DFT results

* PaIBr3 (C2/m): r2SCAN+rVV10 shifted to the HSE06 gap computed onset above band gap 0.40 eV, onset of direct absorption at 10 per μm 5.06 eV, direct absorption at 589 nm 0.00 per μm, efficiency of an ideal solar cell 0.5 μm thick by direct absorption 1.3 %
* C18H10N2O (P-1): r2SCAN+rVV10 shifted to the HSE06 gap computed onset above band gap 0.06 eV, onset of direct absorption at 10 per μm 2.71 eV, direct absorption at 589 nm 0.00 per μm, efficiency of an ideal solar cell 0.5 μm thick by direct absorption 9.8 %
* BaMgSn (P63/mmc): r2SCAN shifted to the HSE06 gap computed onset above band gap 0.42 eV, onset of direct absorption at 10 per μm 0.99 eV, direct absorption at 589 nm 42 per μm, efficiency of an ideal solar cell 0.5 μm thick by direct absorption 0.5 %
* TcCoO₄Br (P-1, No. 2): r2SCAN+U+rVV10 shifted to the HSE06 gap computed onset above band gap 0.03 eV, onset of direct absorption at 10 per μm 2.39 eV, direct absorption at 589 nm 0.00 per μm, efficiency of an ideal solar cell 0.5 μm thick by direct absorption 18.2 %
* BiNa₂AsTe₄ (P2/m, No. 10): r2SCAN+rVV10 shifted to the HSE06 gap computed onset above band gap 0.40 eV, onset of direct absorption at 10 per μm 1.77 eV, direct absorption at 589 nm 26 per μm, efficiency of an ideal solar cell 0.5 μm thick by direct absorption 21.3 %
* Bi₂Ag₂K₃Rb (Pm, No. 6): r2SCAN+rVV10 shifted to the HSE06 gap computed onset above band gap 0.47 eV, onset of direct absorption at 10 per μm 2.11 eV, direct absorption at 589 nm 9.5 per μm, efficiency of an ideal solar cell 0.5 μm thick by direct absorption 18.8 %
* CuV₃P₆O₂₄ (R3, No. 146): r2SCAN shifted to the HSE06 gap computed onset above band gap 0.01 eV, onset of direct absorption at 10 per μm 2.58 eV, direct absorption at 589 nm 0.00 per μm, efficiency of an ideal solar cell 0.5 μm thick by direct absorption 11.6 %
* PdCuO₃ (P-1, No. 2): r2SCAN shifted to the HSE06 gap computed onset above band gap 0.12 eV, onset of direct absorption at 10 per μm 2.58 eV, direct absorption at 589 nm 0.00 per μm, efficiency of an ideal solar cell 0.5 μm thick by direct absorption 11.7 %